Computed values

Sc(OH)2(H2O)–NHSc(OH)2(H2O) + H2O (aqueous Sc–N cleavage, ScN cluster model), hydrolysis in pure water, 3 additional explicit water molecules by ωB97M-V/SMD//B3LYP-D4 (remark: this method missed its lab check; includes the metal's uptake of water; the metal may hold too few waters; forms with a further bridge, which can be much lower, were left out) => product-complex free energy at 25 °C, referenced to the free reactants -128.2 kJ mol⁻¹
HF attack on a Hf(OH)3-OHf(OH)3 cluster representing HfO2 with Hf–O bond rupture in aqueous medium, 4 added explicit waters, c(etchant) = 1 mol/L, via initial addition of the new group to the metal by ωB97M-V/C-PCM//B3LYP-D4 (remark: this method missed its lab check; includes the metal's uptake of water; the metal may hold too few waters; forms with a further bridge, which can be much lower, were left out) => product-complex free energy at 25 °C, referenced to the free reactants -190.8 kJ mol⁻¹
the aqueous cleavage of the Si-O bond of Si(OSiH3)F2-OSiH3 (a cluster model of SiO2) by acid hydrolysis with H3O⁺, 4 further explicit waters, etchant at 1 mol/L, associative path by PBE0-D3(BJ)/SMD//B3LYP-D4 (remark: this method missed its lab check; probably too high, as the hydronium must stay beside the bond) => product-complex free energy at 25 °C, referenced to the free reactants 39.0 kJ mol⁻¹
HF attack on a Si(OH)2F-OSiH3 cluster representing SiO2 with Si–O bond rupture in aqueous medium, explicit solvation by 2 further H2O, 1 mol dm⁻³ etchant, by an associative mechanism by DLPNO-CCSD(T)/CBS//B3LYP-D4 plus ωB97M-V/SMD solvation (remark: this method missed its lab check) => product-complex free energy at 25 °C, referenced to the free reactants 13.6 kJ mol⁻¹
HF attack on a GeHF2-SiH3 cluster representing SiGe with Ge–Si bond rupture in aqueous medium, reactants plus 3 explicit H2O, etchant conc. 1 M, direct non-adduct route by ωB97M-V/SMD//B3LYP-D4 (remark: this method missed its lab check) => product-complex free energy at 25 °C, referenced to the free reactants -3.3 kJ mol⁻¹
the aqueous cleavage of the Si-O bond of Si(OH)3-OSi(OH)2F (a cluster model of SiO2) by HF, 3 further explicit waters, etchant at 1 mol/L, associative path by LC-ωPBE-D3(BJ)/SMD//B3LYP-D4 (remark: this method missed its lab check) => product-complex free energy at 25 °C, referenced to the free reactants 12.0 kJ mol⁻¹
the aqueous cleavage of the Si-N bond of Si(NH2)(OH)2-N(SiH3)2 (a cluster model of silicon nitride) by HF with HCl, 3 further explicit waters, etchant at 1 mol/L, its parts already together, associative path by ωB97M-V/C-PCM//B3LYP-D4 (remark: this method missed its lab check) => product-complex free energy at 25 °C, referenced to the free reactants -88.2 kJ mol⁻¹
aqueous cleavage of the Si-B bond of SiH2(OH)-BH3⁻ (a cluster model of boron-doped silicon) by F⁻ with NH4⁺, adduct-free direct pathway, 1 M etchant as a preformed complex, 3 added explicit waters by DLPNO-CCSD(T)/CBS//B3LYP-D4 plus ωB97M-V/SMD solvation (remark: this method missed its lab check) => product-complex free energy at 25 °C, referenced to the free reactants -66.9 kJ mol⁻¹
Si-Ge oxidation in SiH2(OH)-GeH3 (cluster model for SiGe) by peroxyethanoic acid with added HF, aqueous, multi-step oxidation pathway, 3 extra explicit waters, 1 mol L⁻¹ pre-associated etchant by r2SCAN-D4/SMD//B3LYP-D4 (remark: this method missed its lab check) => product-complex free energy at 25 °C, referenced to the free reactants -436.9 kJ mol⁻¹
H3PO4 attack on a Si(OH)2F-OSi(OH)3 cluster representing SiO2 with Si–O bond rupture in aqueous medium, explicit solvation by 3 further H2O, 1 mol dm⁻³ etchant, by an associative mechanism by ωB97M-V/SMD//B3LYP-D4 (remark: this method missed its lab check) => product-complex free energy at 25 °C, referenced to the free reactants 31.7 kJ mol⁻¹
the aqueous cleavage of the Ge-O bond of GeH3-OH by F⁻, 3 further explicit waters, etchant at 1 mol/L, associative path by ωB97M-V/SMD//B3LYP-D4 (remark: this method missed its lab check) => product-complex free energy at 25 °C, referenced to the free reactants 86.2 kJ mol⁻¹
the aqueous cleavage of the Si-C bond of Si(OH)2F-CH2SiH3 (a cluster model of SiC or SiCO) by NH2O⁻, 3 further explicit waters, etchant at 1 mol/L, associative path by r2SCAN-D4/SMD//B3LYP-D4 (remark: this method missed its lab check) => product-complex free energy at 25 °C, referenced to the free reactants -100.5 kJ mol⁻¹